| formula | symmetry | case | theory | remark | result |
|---|---|---|---|---|---|
| monoclinic iron cobalt manganese boride FeCoMn$_2$B$_4$ | Pm | - | DFT-LDA | - | E$_{form}$ -0.5 eV per atom |
| cassiterite (SnO$_2$) | - | -3% uniaxial strain along [001] | PET-OMat-S (machine-learned potential) | - | strain energy 10.66 meV/atom; σ$_{uniaxial}$ (tensile > 0) -9.087 GPa |
| cubic intermetallic RuTiAl$_2$ | Fm$\bar{3}$m | on the lattice of RuNiAl2 | DFT (PBEsol) | - | magnetic moment 0.1 μB per atom |
| monoclinic Bi1 Ga1 Se2 Te1 | Cm | - | rev-vdW-DF2 | - | E$_{form}$ -0.3 eV per atom |
| tetragonal intermetallic WRu$_2$Co | P4/mmm | - | DFT (PBE) | - | frequency of the lowest Γ-point optical mode (negative values denote imaginary frequencies) 114.2 cm⁻¹ |
| Mo9PtNiCu | P4mm | - | DFT (PBEsol) | - | E$_{form}$ 0.1 eV per atom |
| rhombohedral ruthenium nickel silicide RuNiSi$_4$ | R$\bar{3}$m | - | DFT (PBE) | - | E$_{form}$ -0.3 eV per atom |
| ScB7N8 | Amm2 | - | PBE+D3(BJ) | - | reciprocal of the direction-averaged inverse hole effective mass 5.234 m_e |
| rhombohedral Al1 Sb1 Se2 Te1 | R3m | - | PBE+D3(BJ) | doubtful: the gap is so narrow that the bands may be inverted | conduction-band effective mass 0.23 m_e |
| chrysoberyl-type BeCr$_2$O$_4$ | - | - | r2SCAN meta-GGA | - | theoretical E$_g$ sampled on the k-grid (possibly larger than the full-zone gap, set to 0 when less than 0.1 eV) 2.09 eV |
| Ag2SnF6 | P-31m | - | SevenNet-0 (machine-learned potential) | - | volume 16 Å³ per atom |
| monoclinic yttrium gallium aluminum nitride YGaAl$_2$N$_4$ | C2/m | - | DFT-LDA | - | reciprocal of the direction-averaged inverse hole effective mass 0.465 m_e |